Simulation summary

Calculations on the (111) surface of D03 Ta3W [Fm-3m] with r²SCAN yield an E_surf of 3.2 J m⁻².
Calculations on a (120) slab of PrRu4B4 [P4_2/n] with LDA yield an E_surf of 2.6 J m⁻².
With r²SCAN, we obtain for the (001) surface of Tm3As2S3 [I4/mmm] an E_surf of 0.8 J m⁻².
Calculations on a (101) slab of La2GeS [I4_1/amd] with r²SCAN yield an E_surf of 0.9 J m⁻².
Calculations on a (001) slab of Mg4Cu3AgSb4 [I-4c2] with r²SCAN+rVV10 (remark: may be polar) yield an E_surf of 0.8 J m⁻².
With PBEsol, we obtain for a (10-13) slab of Ti2VMo2C4 [P-3m1] an E_surf of 1.9 J m⁻².
Calculations on the (121) surface of La2Pd3Si5 [Ibam] with r²SCAN yield an E_surf of 1.3 J m⁻².
With r²SCAN, we obtain for a (100) slab of TiO2 [Pbcn] an E_surf of 1.1 J m⁻². In the lab, TiO2 (rutile, P42/mnm) shows a mean surface energy of 2.2 J/m² (anhydrous surface).
With r²SCAN, we obtain for a (110) slab of Al4GeAs3 [P-43m] an E_surf of 0.8 J m⁻².
Calculations on a (100) slab of Cu2VTe2 [I-42d] with r²SCAN+rVV10 (remark: may be polar) yield an E_surf of 0.6 J m⁻².
With r²SCAN, we obtain for a (101) slab of Cs2PbGe [I4_1/a] an E_surf of 0.2 J m⁻².
Calculations on a (100) slab of Sb2TeSe2 [Pnma] with r²SCAN+D4 yield an E_surf of 0.1 J m⁻².
Calculations on the (100) surface of LiGa2SbTe2 [I-4m2] with r²SCAN+rVV10 yield an E_surf of 0.5 J m⁻².
With r²SCAN, we obtain for the (110) surface of AgZn2BO4 [I-42m] an E_surf of 0.9 J m⁻².
With r²SCAN, we obtain for a (10-10) slab of NiTe [R3m] (spin polarization neglected) an E_surf of 0.6 J m⁻².
Calculations on a (012) slab of Zn2AsI [Pna2_1] with r²SCAN+rVV10 yield an E_surf of 0.5 J m⁻².